Simulation summary

Q: What does r2SCAN ΔSCF give for the (Si_{Al} + Ca_{La}) complex in rhombohedral LaAlO3 in R-3c (charge 0, atom: Ca with 12 O at 2.49 to 2.88 Å, part of the defect) (remark: such values missed their lab check, which had only other elements)?
A: The core-level Ca 2p binding-energy shift (relative to Ca on La's site at charge -1) is 0.11 eV, the initial-state part of the Ca 2p shift (relative to Ca on La's site at charge -1) is 0.09 eV and the final-state (screening) part of the Ca 2p shift (relative to Ca on La's site at charge -1) is 0.02 eV.

Q: What does PBEsol ΔSCF on r2SCAN geometries give for the (N_{O} + Ca_{Zr}) complex in monoclinic ZrO2 (charge +3, on the O site with 3 Zr at 2.05 to 2.16 Å, atom: Ca with 6 O at 2.15 to 2.35 Å, part of the defect) (remark: such values missed their lab check, which had only other elements)?
A: The core-level Ca 2p binding-energy shift (relative to Ca on Zr's site at charge -2) is 1.28 eV.

Q: What does HSE06 ΔSCF on r2SCAN geometries give for the (Ca_{Al} + C_{Al}) complex in alpha-Al2O3 (charge -2, atom: Ca with 6 O at 2.07 to 2.36 Å and 1 C at 2.79 Å, part of the defect) (remark: such values missed their lab check, which had only other elements)?
A: The core-level Ca 2p binding-energy shift (relative to Ca on Al's site at charge -1) is 0.24 eV.